| crystal | space group | system | functional | remark | substitution energy [eV] |
|---|---|---|---|---|---|
| Ag3 Pt1 | Pm-3m | substitutional Al impurity at the Pt site, 1 in 8 | vdW-DF2 | doubtful: it includes the strain energy of another functional's geometry | -0.2 |